Simulation summary

Q: What does r²SCAN+rVV10 give for orthorhombic BaP [Pbca]?
A: The atomic volume is 32.4 A^3/atom.

Q: What does r²SCAN give for orthorhombic Sr3Ag3Au2 [Cmcm]?
A: The bare Drude plasma energy is 3.29 eV, the smallest principal value of unscreened ħω_p is 2.80 eV, the lowest volume plasmon energy E_p is 7.04 eV, the LSPR quality factor −ε′/ε″ (λ = 633 nm) is 0.36, the solar energy absorption of an opaque layer is 38 % and the visible light transmittance of a 10 nm film is 36 %.

Q: What does r²SCAN give for orthorhombic TmCrB4 [Pbam]?
A: The average QTAIM charge of Tm is 1.71 e, the average QTAIM charge of Cr is 0.89 e and the average QTAIM charge of B is -0.65 e.

Q: What does r²SCAN give for La2Zn4SnGe3 [P-4m2]?
A: The enthalpy of formation is -0.47 eV atom⁻¹.

Task: estimate the r²SCAN+rVV10 result for monoclinic AuH3SBr3 [Pc].
Answer: Drude plasma frequency 2.92 eV, √⟨v_F²⟩ 10.2 ×10⁵ m/s, product of electrical resistivity ρ and carrier mean free path λ 59.0 ×10⁻¹⁶ Ω m², lowest free-carrier plasma energy 0.58 eV, Drude plasma energy (maximum over directions) 4.99 eV and resistivity–mean free path product along the best axis 20.2 ×10⁻¹⁶ Ω m²

Task: estimate the r²SCAN result for orthorhombic Li2ZnPdF8 [Cmmm].
Answer: electron effective mass along the c axis 3.0 m_0, electron mass parallel to the a-axis 47 m_0 and m_e* along b 50 m_0

Q: What does r²SCAN give for trigonal TlCaIO6 [P-31c]?
A: The in-plane electron effective mass m*_ab is 0.39 m_0 and the electron effective mass along the c axis is 0.54 m_0.

Q: What does r²SCAN give for Zr3Ni4Bi2Sb2 [I-42m]?
A: The Bi quadrupolar coupling constant C_Q (absolute value) is 262 MHz, the highest pure quadrupole resonance frequency of bismuth is 43.0 MHz, the electric field gradient (EFG) V_zz at antimony nuclei is 8.02 ×10²¹ V/m², the asymmetry parameter η of the Sb EFG tensor is 0.41, the Sb quadrupolar coupling constant C_Q (absolute value) is 105 MHz and the highest pure quadrupole resonance frequency of antimony is 30.6 MHz.

Task: estimate the HSE result for Tl4Ru2OCl10 [I4/mmm].
Answer: largest absolute integrated magnetization in any Ru atomic sphere 0.92 Bohr magnetons

Q: What does r²SCAN+rVV10 give for trigonal MgSnTe2 [P3m1]?
A: The formation energy relative to the convex hull is 62 meV atom⁻¹, the cohesive energy (E_coh) is 3.17 eV atom⁻¹, the density is 4.90 g cm⁻³ and the spin-orbit-corrected formation energy per atom is -0.583 eV atom⁻¹.

Task: estimate the r²SCAN+rVV10 result for Na2CePaSe4 [P2/m].
Answer: enthalpy of formation -1.70 eV atom⁻¹

Q: What does HSE give for monoclinic K2PuSnS4 [P2/m] (remark: HSE06 closes the semilocal gap, though in our runs on magnetic salts it nearly always widened so narrow a gap, so its electrons may have settled in another state)?
A: The calculated band gap is 0.00 eV.

Q: What does r²SCAN give for monoclinic Co2Mn3S8 [C2/m]?
A: The calculated minimum direct energy gap is 0.83 eV.

Task: estimate the r²SCAN result for triclinic Cr2MnIr9 [P-1].
Answer: resistivity × MFP, worst axis 18.6 ×10⁻¹⁶ Ω m²

Q: What does r²SCAN+rVV10 give for C10H9Cl2NO3 [P-1]?
A: The nearest-neighbour H–O distance is 1.01 Å, the nearest-neighbour H–N distance is 1.02 Å, the nearest-neighbour C–H distance is 1.08 Å, the nearest-neighbour C–O distance is 1.23 Å, the shortest C–C bond length is 1.38 Å and the nearest-neighbour C–Cl distance is 1.74 Å.

Task: estimate the r²SCAN+rVV10 result for Ca8Sb5Te [I-4].
Answer: Ca 3d projected DOS at the Fermi level (states/eV per Ca atom) 0.19, Sb 5s projected DOS at the Fermi level (states/eV per Sb atom) 0.003, Sb 5p projected DOS at the Fermi level (states/eV per Sb atom) 0.89, Te 5s projected DOS at the Fermi level (states/eV per Te atom) 0.003 and Te 5p projected DOS at the Fermi level (states/eV per Te atom) 0.13

Task: estimate the r²SCAN+rVV10 result for orthorhombic MgHg2Te3 [Cmc21].
Answer: conduction-band effective mass 0.09 m_0

Q: What does r²SCAN+U+rVV10 give for monoclinic Fe2InI8 [Cm]?
A: The conduction-band effective mass is 4.70 m_0.

Q: What does r²SCAN give for monoclinic Mg2ScSe3 [C2/m]?
A: The Sc 3d projected DOS at the Fermi level (states/eV per Sc atom) is 0.73 and the Se 4p projected DOS at the Fermi level (states/eV per Se atom) is 0.020.

Q: What does r²SCAN+rVV10 give for triclinic C13H11CuN3O2S [P-1]?
A: The nitrogen 2p occupation number per atom is 3.7, the occupied N 2p band center relative to the valence band maximum is -4.59 eV, the hydrogen 1s occupation number per atom is 0.6, the occupied H 1s band center relative to the valence band maximum is -6.36 eV, the sulfur 3p occupation number per atom is 4.3 and the occupied S 3p band center relative to the valence band maximum is -1.86 eV.

Q: What does r²SCAN give for NpFe [Fd-3m]?
A: The average QTAIM charge of Np is 0.24 e and the average QTAIM charge of Fe is -0.24 e.

Q: What does r²SCAN+rVV10 give for monoclinic La4Bi2AsP [P2/m]?
A: The CIELAB lightness L* is 65, the CIELAB a* is -3, the CIELAB b* (+ yellow, − blue) is -6 and the chroma in the CIE L*a*b* colour space is 7.

Q: What does r²SCAN+rVV10 give for tetragonal TaOF3 [P42/mnm]?
A: The tantalum 5d occupation number per atom is 2.1, the occupied Ta 5d band center relative to the valence band maximum is -3.82 eV, the oxygen 2p occupation number per atom is 4.9, the occupied O 2p band center relative to the valence band maximum is -1.31 eV, the fluorine 2p occupation number per atom is 5.5 and the occupied F 2p band center relative to the valence band maximum is -3.13 eV.

Task: estimate the r²SCAN result for orthorhombic ZrRuRhPt [Pmmm].
Answer: imaginary part of the dielectric constant due to interband transitions at 0.5 eV 43, imaginary part of the dielectric constant due to interband transitions at 0.75 eV 36, imaginary part of the dielectric constant due to interband transitions at 1 eV 42, imaginary part of the dielectric constant due to interband transitions at 1.25 eV 41, imaginary part of the dielectric constant due to interband transitions at 1.5 eV 37 and imaginary part of the dielectric constant due to interband transitions at 2 eV 19